First-principles data

Calculations on the ligand transfer F* + SiFCl3 → Cl* + SiF2Cl2, which hands Cl to a top Al atom (originally bonded to 3 O and 3 F) on fluorinated α-Al2O3(0001), with 15.3 F per nm² (1.37 nm² cell) with r²SCAN+rVV10 (remark: a surface atom is also pulled from its site; the product has a lower form) yield a length of the newly formed Cl-Al bond in the product of 2.06 Å.